r²SCAN ΔSCF on r²SCAN+rVV10 geometries gives a surface Al atom (bonded to 3 N, and to O of the adsorbate; 1.8 Å below the adsorbate-free surface's top heavy atom) beside reacted acetic acid (split into C2H3O2 (on Al) and H (on O)) on AlN(0001) with its top Al layer fully capped by OH and H2O in a 3:1 ratio (coverage 1.00 per nm²) (remark: its lab check passed, but had no case like this; the slab has an unscreened polarization field; the surface is metastable, as it has a lower form; other products may be lower) a final-state (screening) part of the Al 2p3/2 shift (relative to the substrate's own line) of 0.20 eV.